DFT results

r²SCAN ΔSCF gives an As dopant on an O site (As_{O}) in monoclinic zirconium oxide (#14) (charge -1, on the O site with 3 Zr at 2.05 to 2.16 Å, atom: Zr with 6 O at 2.07 to 2.35 Å and 1 As at 2.47 Å, 2.5 Å from the defect) (remark: such values missed their lab check, which had only other elements) a Zr 3d core-level shift relative to the perfect crystal of -1.16 eV, an initial-state term of ΔE_B(Zr 3d) (defective minus perfect crystal) of -0.65 eV and a screening contribution to the Zr 3d binding-energy shift with respect to the pristine crystal of -0.51 eV.